According to r2SCAN molecular dynamics, the recoil ejection of Si from the surface of bare NiSi(010), in the setting Pnma, whose b is the shortest axis (kick 25° from the outward normal at a random open azimuth to the Si atom, which has 4 Si-Ni and 1 Si-Si bonds to the surface and lies 0.01 Å below the highest atom, 1.13 nm² cell at 0 K, one trajectory after a recoil of 9.137 eV) has an atomic-sphere magnetic moment of the Si at t = 71.06 fs of 0.52 μ_B, an atomic-sphere magnetic moment of the Si at t = 90.51 fs of 0.54 μ_B and an atomic-sphere magnetic moment of the Si at t = 113 fs of 0.56 μ_B.